## Ca2MgWO6 [P21/c]
DD-RSH-CAM results
median energy of the optical transitions: 11.18 eV

## TiPbGeO5 [#15], pressurized to 4 GPa
r²SCAN results
median energy of the optical transitions: 6.718 eV

## HfK2HF5 [#38], pressurized to 16 GPa
PBEsol results
median energy of the optical transitions: 12.69 eV

## RbICl6 [#166]
HLE16 results
median energy of the optical transitions: 3.946 eV

## CuAg3S2 [#88], ε_biax = +0.8% in the (001) plane
PBEsol results
median energy of the optical transitions: 3.331 eV
energy relative to the unstrained cell: 0.134 meV/atom
mean in-plane stress, positive in tension: 0.240 GPa

## MnNiCa3O6 [#167], ε_biax = -3.6% in the (11-20) plane
PBEsol results
remark: not the ground state; doubtful: two programs disagree under PBEsol
median energy of the optical transitions: 5.880 eV

## AlGaIn2N4 [#38], uniaxial strain ∥ [100]: +0.5%
HSE06+BSE results
median energy of the optical transitions: 6.164 eV

## BiSrO3 [#12]
HSE06+BSE results
median energy of the optical transitions: 3.579 eV

## InZnAsSe [#160], ε_biax = +3% in the (0001) plane
r²SCAN results
median energy of the optical transitions: 4.118 eV
energy relative to the unstrained cell: 16.43 meV/atom
mean in-plane stress, positive in tension: 3.305 GPa

## CsICl6 [#148], ε_biax = -4.5% in the (0001) plane
PBEsol+D3(BJ) results
median energy of the optical transitions: 4.438 eV
energy relative to the unstrained cell: 16.62 meV/atom
mean in-plane stress, positive in tension: -2.347 GPa
hole mass (harmonic mean over directions): 1.289 m_e

## K2RbCsCl4 [#10]
r²SCAN results
median energy of the optical transitions: 11.18 eV

## VBi2AsO8 [#82], in the unit cell of Y2VAsO8
r²SCAN results
median energy of the optical transitions: 6.733 eV

## AlAgGeS4 [#82], uniaxial strain ∥ [001]: +1%
TASK results
median energy of the optical transitions: 7.435 eV

## WInN3 [#26], in the unit cell of YWN3
r²SCAN results
median energy of the optical transitions: 4.333 eV

## HfSn2SiO8 [Pmmn]
PBEsol results
median energy of the optical transitions: 8.970 eV

## Mg4SSe2Te [#40]
GW (G0W0@HSE06) results
median energy of the optical transitions: 7.731 eV

## BaCaAl4O8 [Pm], -1.5% biaxial strain in the (100) plane
r²SCAN results
median energy of the optical transitions: 12.52 eV
energy relative to the unstrained cell: 4.967 meV/atom
mean in-plane stress, positive in tension: -4.553 GPa

## Yb4Sb2O [#139]
HSE06+BSE results
median energy of the optical transitions: 3.456 eV

## Hg3BeTeS3 [#38]
SCAN results
median energy of the optical transitions: 3.780 eV

## Pb3MgS2SeTe [#107], uniaxial strain ∥ [110]: +1.6%
MS1 results
median energy of the optical transitions: 2.974 eV

## hexagonal WSi2 [P6222], +2% uniaxial strain along [0001], other dimensions held
SCAN results
median energy of the optical transitions: 3.531 eV
energy relative to the unstrained cell: 6.951 meV/atom
uniaxial stress, positive in tension: 8.089 GPa

## TaCsN2O8 [#12]
r²SCAN results
median energy of the optical transitions: 8.224 eV

## SnCdSi2O7 [#5]
PBEsol results
median energy of the optical transitions: 10.27 eV
hole mass (harmonic mean over directions): 1.797 m_e

## Lu2Te3 [#166]
LDA results
median energy of the optical transitions: 3.565 eV

## Zn3MgCsAs3 [#25]
HSE06+BSE results
median energy of the optical transitions: 3.791 eV

## Pb5Mg2S5Se2 [#8]
TPSS results
median energy of the optical transitions: 3.442 eV

## PtS2O8 [#12]
TASK results
median energy of the optical transitions: 6.959 eV

## Al2PN [Amm2]
r2SCAN+rVV10 results
median energy of the optical transitions: 4.995 eV

## Pb4GeS5 [#79], -2.4% (001) biaxial strain, out-of-plane dimension fixed
r²SCAN results
median energy of the optical transitions: 3.171 eV
energy relative to the unstrained cell: 15.15 meV/atom
mean in-plane stress, positive in tension: -4.043 GPa

## Hg5S4Te [#82]
TASK results
median energy of the optical transitions: 3.175 eV

## MgGeP2 [I-42d]
WC results
median energy of the optical transitions: 4.052 eV

## CS2 [Cmce], at 1 GPa
r2SCAN+D3(BJ) results
median energy of the optical transitions: 4.285 eV